Simulation summary

According to DFT (r2SCAN), Ca3ZrSi2O9 (P21/c) has a minimum silicon–oxygen bond distance d_min of 1.60 Å, a minimum zirconium–oxygen bond distance d_min of 1.99 Å and a minimum calcium–oxygen bond distance d_min of 2.32 Å.
At the DFT (r2SCAN) level, CaPa(PO4)2 (P-1) shows a minimum phosphorus–oxygen bond distance d_min of 1.53 Å, a minimum protactinium–oxygen bond distance d_min of 2.35 Å and a minimum calcium–oxygen bond distance d_min of 2.42 Å.
At the DFT (r2SCAN) level, V4Cr3Fe (No. 123) shows a d ln μ/d ln V of the magnetic moment μ of 4.13 and an inverse volume compressibility of 117 GPa.
At the DFT (r2SCAN) level, Sc5GeS5 (C2/m) shows a reflectance at 450 nm of 29 %, a reflectance at 550 nm of 29 %, a reflectance at 633 nm of 31 % and a reflectance at 650 nm of 32 %.
According to DFT (r2SCAN), Sc6P2N (No. 14) has an E_form of -1.25 eV atom⁻¹.
According to r2SCAN with spin–orbit coupling, Fr2RbGdCl6 (No. 225) has a local orbital moment on Gd for spin quantisation along the a axis of 0.013 μB.
According to DFT (r2SCAN), Y8NiAg2 (No. 12) has a stiffness coefficient c11 of 80.5 GPa, a stiffness coefficient c12 of 32.9 GPa, a stiffness coefficient c13 of 43.3 GPa, a stiffness coefficient c22 of 90.6 GPa, a stiffness coefficient c23 of 36.2 GPa and a stiffness coefficient c33 of 81.5 GPa.
According to DFT (r2SCAN), K2Ti(O2)F4·H2O (No. 14) has a non-SOC r2SCAN band gap of 3.04 eV.